{"compound": "HF attack on a Si(OSiH3)(OH)2-OSiH3 cluster representing SiO2 with Si–O bond rupture in aqueous medium", "system": "1 further explicit water, etchant at 1 mol/L, an alternative to the lowest path found, associative path", "method": "DLPNO-CCSD(T)/CBS//B3LYP-D4 plus ωB97M-V/SMD solvation", "remark": "this method missed its lab check", "activation free energy at 25 °C (largest rise from the reactants or any earlier minimum) [kJ/mol]": 92.4}
{"compound": "aqueous Si–Si hydrolysis of the silicon model cluster SiH2(OH)–Si(OH)3", "system": "alternative associative route rather than the lowest found, in neat water with 3 additional explicit waters", "method": "r2SCAN-D4/SMD//B3LYP-D4", "remark": "this method missed its lab check", "activation free energy at 25 °C (largest rise from the reactants or any earlier minimum) [kJ/mol]": 121.0}
{"compound": "the aqueous cleavage of the Ge-Si bond of GeH-Si at a corner of a ten-atom cage cut from silicon and capped with H, as on a (111) face, with Si elsewhere (a cluster model of SiGe) by F⁻", "system": "3 further explicit waters, etchant at 1 mol/L, an alternative to the lowest path found, direct path with no adduct", "method": "PBE0-D3(BJ)/SMD//B3LYP-D4", "remark": "this method missed its lab check; rough, as a constrained structure stands in for a saddle; ωB97M-V's barriers for Ge and SiGe are far above those from measured etch rates", "activation free energy at 25 °C (largest rise from the reactants or any earlier minimum) [kJ/mol]": 177.6}
{"compound": "aqueous cleavage of the B-O bond of [B(OH)F2-OSiH3]⁻ (a cluster model of borosilicate glass) by water", "system": "3 further explicit waters, in pure water, dissociative path", "method": "ωB97M-V/SMD//B3LYP-D4", "remark": "this method missed its lab check; rough, as its top isn't a saddle", "activation free energy at 25 °C (largest rise from the reactants or any earlier minimum) [kJ/mol]": 108.3, "log10 of the reaction rate per bond in 1/s from the Eyring equation for pure water at 25 °C": -6.2}